First-principles data

DFT (r2SCAN) gives substitutional Ru_Si at the coincidence-site interface of C54-structure TiSi2(001) with TiN(111) terminated by Ti (one solute atom per 1.38 nm², matched at 7:19 surface cells, rotated by 4.2°, TiN strained by -3.1% and -3.6%, with a the shortest axis and c the longest) (remark: not checked against measurements; an idealized interface, with no sites tried inside the TiN; may depend strongly on the coverage; the host has moments that may be an artifact; the interface was relaxed in a higher electronic state; the conductor would break within itself first) a free-surface segregation energy from a substitutional site in bulk TiSi2 (negative if bound) (solute on the TiN fracture surface) of -0.53 eV.